Calculated properties

Within rev-vdW-DF2, ring-closed C(C(CH)(CH3))CHCHC(CH3)(O)CHCH adsorbed on ruthenium (10-11) (remark: this method missed its lab check) is found to have an E_f [CH4(g)/H2O(g)/H2(g) reference] of 7.02 eV.